DFT results

bare Ru(0001) surface, surface Ru atom (bonded to 9 Ru, and to B and Cl of the adsorbate; 0.1 Å above the adsorbate-free surface's top heavy atom; one of 3 alike) beside intact adsorbed BCl3, surface coverage 0.99 nm⁻² by PBEsol ΔSCF on r2SCAN+rVV10 geometries (remark: its lab check passed, but had no case like this; at best metastable, as a reacted form is lower) -> core-level Ru 3d5/2 binding energy (from the Fermi level, calibrated to one measured line) 279.78 eV, core-level Ru 3d5/2 binding-energy shift (relative to the substrate's own line) -0.21 eV
clean RuAl(110) surface, surface Ru atom (bonded to 6 Al and 4 Ru, and to Ga of the adsorbate; level with the adsorbate-free surface's top heavy atom; one of 2 alike) beside reacted GaEt3 (split into C2H5Ga (on Al and Ru) and 2 × C2H5 (on Ru)), surface coverage 1.00 nm⁻² by RPBE ΔSCF on r2SCAN+rVV10 geometries (remark: its lab check passed, but had no case like this; its calibration, in a metal, may not carry over; other products may be lower) -> core-level Ru 3d5/2 binding energy (from the Fermi level, calibrated to one measured line) 278.71 eV